First-principles data

- Cu0.5Ag1.5O [Pn-3m], random alloy: HSE06 calculated band gap 1.19 eV
- monoclinic NaFe(SO₄)F·2H₂O(100) surface [P2₁/m], terminated by 2 H over Na: r2SCAN+U surface energy 0.31 J/m²
- orthorhombic Au₂S₄SnSr(011) surface [I222], terminated by half a layer of Sr over S, from the bulk band edges: r2SCAN+rVV10 ionization energy 4.52 eV
- orthorhombic GaRuSc(011) surface [Imma], terminated by Sc over Ru: r²SCAN work function 3.95 eV
- tetragonal Sc₄YZn₅(110) surface [P4/mmm], terminated by Sc4YZn5 over Sc4YZn5: r²SCAN tensile surface stress averaged over directions 1.2 N/m
- orthorhombic F₄H₈N₂OV(100) surface [Pna2₁], terminated by half a layer of H over NH₂ (out of NH₂V), O, 2 F (out of HF₂), H (out of HF₂), V (out of NH₂V), H, H, half a layer of H and H, from the bulk band edges: r2SCAN+U+rVV10 electron affinity 2.90 eV
- C14 Co₂Ta(101̄1) surface, terminated by half a layer of Co over 2 Co: r²SCAN moment within spheres of topmost atoms (Co) 1.70 μB
- warwickite BGaMgO₄(001) surface, terminated by half a layer of O over Ga, from the bulk band edges: HSE06 ionization energy 8.80 eV